DFT results

Within r²SCAN+U+rVV10, orthorhombic NiSn$_{2}$O$_{5}$ (Pmn2$_{1}$) is found to have a mass density of 6.83 g/cc and a formation energy ΔE$_{cp}$ relative to the most competing phases of 63 meV atom⁻¹. Within r2SCAN, tetragonal TaRhZn (P4/nmm) is found to have a V/N of 15.1 A^3/atom. pyrochlore cadmium pyroantimonate was studied in r2SCAN, where its E$_{f}$ equals -1.54 eV atom⁻¹. CrMn4C3 (Cmcm) (double counting: fixed, bands: pbesol, kelvin: 600) was studied in PBEsol+DMFT at 600 K with a fixed double counting, paramagnetic, where its PM-state E$_{gap}$ (DMFT) equals 0.0 eV, its DMFT mass enhancement equals 1.64, its γ$_{DMFT}$ per f.u. equals 32.9 mJ/(mol K²), its largest dynamically screened local magnetic moment along a single axis in the paramagnetic phase (DMFT) equals 0.59 μ_B and its max. local √⟨m_z²⟩ (DMFT) equals 2.04 μ_B.